{"compound": "Hf4AlPb", "space_group": "I422", "method": "PBEsol", "lowest ω_opt(Γ) (< 0 if imaginary) [cm⁻¹]": 47.16}
{"compound": "Cs2RbTlPd2S4", "space_group": "Cm", "system": "shear strain of +1.12% between the [001] and [010] directions", "method": "PBEsol", "lowest ω_opt(Γ) (< 0 if imaginary) [cm⁻¹]": 32.94}
{"compound": "Ag2CuAl", "space_group": "P4mm", "method": "HSE06", "lowest ω_opt(Γ) (< 0 if imaginary) [cm⁻¹]": 93.14}
{"compound": "In2Al3As3Sb2", "space_group": "R3m", "method": "PBEsol", "lowest ω_opt(Γ) (< 0 if imaginary) [cm⁻¹]": 26.86}